Computed values

When the (010) face of LiMgTeBr in No. 29 is calculated with r2SCAN+rVV10, the surface energy γ is 0.21 J/m^2.
We ran r2SCAN+rVV10 on the (11-23) surface of KBaPdTaO6 in P63mc (remark: may be polar) and found that its surface energy γ is 1.55 J/m^2.
We ran PBEsol on the (111) face of half-Heusler TaPtGa (remark: may be polar) and found that its surface energy γ is 2.12 J/m^2.
We ran r2SCAN on the (111) face of NaSr3SbO6 in No. 5 (remark: perhaps lowered by a distortion) and found that its surface energy γ is 0.69 J/m^2.